Sn$_{\mathrm{Sb}}$ in A15 Ti$_3$Sb (1 in 8) was studied in DFT-LDA (remark: doubtful: it includes the strain energy of another functional's geometry), where its substitution energy E$_{sub}$ equals 0.41 eV.
O$_{\mathrm{B}}$ in Co$_3$FeYB (#191) (1 in 6) was studied in r2SCAN meta-GGA (remark: doubtful), where its substitution energy E$_{sub}$ equals 0.04 eV.
Ta$_{\mathrm{Zr}}$ in PbZrSr$_2$O$_6$ (#14) (1 in 4) was studied in r2SCAN+rVV10 (remark: doubtful: it includes the strain energy of another functional's geometry), where its substitution energy E$_{sub}$ equals 1.24 eV.
Within mBEEF, Zn$_{\mathrm{Ga}}$ (site 4 of 5) in Ga$_5$In$_3$Se$_6$S$_2$ (#6) (1 in 10) (remark: doubtful: it includes the strain energy of another functional's geometry) is found to have a substitution energy E$_{sub}$ of 0.80 eV.